[r2SCAN+U, scaled to measurement] ZnAs2O4 (space group P21/c): r²SCAN+U emission energy Eem of Mn²⁺ = 2.15 eV
[r2SCAN+U, scaled to measurement] Mg2CdSeS2 (space group Cmc21): r²SCAN+U emission energy Eem of Mn²⁺ = 2.36 eV
[r2SCAN+U, scaled to measurement] orthorhombic potassium calcium iodide (KCaI₃) (space group Cmcm, orthorhombic): r²SCAN+U emission energy Eem of Mn²⁺ = 2.08 eV
[r2SCAN+U, scaled to measurement] orthorhombic CdKAsO₄ (space group Pnma, orthorhombic): r²SCAN+U emission energy Eem of Mn²⁺ = 1.95 eV
[r2SCAN+U, scaled to measurement] magnesium phosphate-III: r²SCAN+U emission energy Eem of Mn²⁺ = 1.98 eV
[r2SCAN+U, scaled to measurement] trigonal Al₂Mg₂Te₂S₃ (space group P3̄m1, trigonal): r²SCAN+U emission energy Eem of Mn²⁺ = 1.83 eV
[r2SCAN+U, scaled to measurement] α-AlCaBaF₇: r²SCAN+U emission energy Eem of Mn²⁺ = 2.30 eV
[r2SCAN+U, scaled to measurement] tetragonal CdSiN₂ (space group I4̄2d, tetragonal): r²SCAN+U emission energy Eem of Mn²⁺ = 2.03 eV
[r2SCAN+U, scaled to measurement] tetragonal ordered Sr₀.₈Ca₀.₂O (space group I4/m, tetragonal): r²SCAN+U emission energy Eem of Mn²⁺ = 1.98 eV
[r2SCAN+U, scaled to measurement] monoclinic zinc oxysulfate (Zn₃O(SO₄)₂) (space group C2/c, monoclinic): r²SCAN+U emission energy Eem of Mn²⁺ = 1.69 eV
[r2SCAN+U, scaled to measurement] CaSnO3 (space group R-3): r²SCAN+U emission energy Eem of Mn²⁺ = 2.22 eV
[r2SCAN+U, scaled to measurement] tetragonal Y₂CaS₂F₄ (space group I4/mmm, tetragonal): r²SCAN+U emission energy Eem of Mn²⁺ = 2.48 eV